* alpha-cristobalite SiO₂ (101) surface carrying 4.9 × 10¹⁴ single silanols/cm², band of the O-H stretch of weakly hydrogen-bonded OH bonded to Si (the higher in wavenumber of 2 such; 2 modes per cell) at the reacting site before the step Ge-O-H* + HfCl4 → Ge-O-HfCl3* + HCl (earlier: GeCl4 binds at O-H and loses Cl as HCl, then H2O replaces the grafted group's Cl with OH, releasing HCl (three times)), 1.6 nm² cell: r²SCAN+rVV10 average bond length for the stretching mode 0.965 Å, Cartesian IFC between the bonded atoms in the bond direction 48.8 eV/Å², hydrogen-bonding distance r(H···O) 2.58 Å